According to MACE-MPA-0 (machine-learned potential), Ti3NiPd2Ge3 (titanium nickel palladium germanide) in Amm2 (+4.5% uniaxial deformation along [100]) has a V/N of 15 Å³/atom.

At the HSE06+D3(BJ) level, SnPtS2Te2 in P2/m (-2.4% uniaxial deformation along [100]) shows a lowest ω_opt(Γ) (< 0 if imaginary) of 83.55 cm⁻¹.